DFT results

According to PET-OMAD-S (machine-learned potential), LaMo2B2N (space group I4/mmm, tetragonal) has a formation energy of -0.48 eV atom⁻¹. According to WC, TaMoIr10 (space group C2/m, monoclinic) (remark: doubtful: it includes the strain energy of another functional's geometry) has a formation energy referenced to the Cmmm phases of MoIr5 and TaIr5 of -1.121 meV atom⁻¹. At the DFT-HSE06 level, VNi2Sn (space group Fm-3m, cubic) (at the lattice parameters of NbNi2Sn) (remark: without LO-TO splitting) shows an ω_max(Γ) of 209 cm⁻¹. According to PET-OMat-S (machine-learned potential), Cs2AgIrCl6 (space group P-3m1, trigonal) has a formation energy of -1.30 eV atom⁻¹. At the DFT-HSE06 level, InGa4P2As3 (space group R3m) (at 3 GPa) shows a calculated minimum direct energy gap of 1.659 eV. At the SOGGA11 level, RbMgH2F (space group P4/mmm) (+2.25% uniaxial strain along [110], other dimensions held) shows a strain-induced change in total energy of 1.055 meV atom⁻¹ and an axial stress under uniaxial loading (tensile positive) of 1.307 GPa. At the r2SCAN+rVV10 level, NaInSe2 (space group P-3m1) (-1% biaxial strain in the (0001) plane) shows a strain-induced change in total energy of 1.828 meV atom⁻¹ and a direction-averaged in-plane stress σ_ip (positive for tension) of -1.253 GPa. At the DFT-r2SCAN level, MgAgAs (space group P4/nmm) (on the lattice of MgAgSb) shows an average nearest-neighbour interatomic distance of 2.786 Å and a ⟨d⟩ from the As site to its 9 NNs of 2.979 Å. At the DFT-PBEsol level, RhPt2Al2 (space group P-3m1) (remark: without LO-TO splitting) shows an ω_max(Γ) of 351 cm⁻¹. According to DFT-HSE06, K2PdO2 (space group Cmc21, orthorhombic) has a calculated minimum direct energy gap of 3.422 eV and a hole conductivity effective mass (directional harmonic mean) of 2.399 m_0. According to vdW-DF3-opt1, Al2GaB2P5 (space group Cm, monoclinic) (uniaxial strain ε = +3% along [010]) has a calculated minimum direct energy gap of 0.671 eV. According to MACE-MPA-0 (machine-learned potential), In2CoSn (space group P63/mmc, hexagonal) has a minimum optical phonon frequency ω_min at the Γ point (imaginary modes negative) of 38.25 cm⁻¹. At the PET-OMAD-S (machine-learned potential) level, MgSn2HgTe4 (space group P2/m, monoclinic) shows an average volume per atom of 28.6 Å^3/atom. According to DFT-r2SCAN, ordered Mg0.5Zn0.5O (space group I-42d, tetragonal) (remark: without LO-TO splitting) has an ω_max(Γ) of 553 cm⁻¹. According to r2SCAN+SOC, TaRh2 (space group Cmcm) (on the lattice of TaPt2) has a density of states within about 0.2 eV of the Fermi energy of 0.894 states/eV per atom. According to DFT-HSE06, Ni5GeSn (space group P4/mmm, tetragonal) has a calculated E_g of 0.00 eV.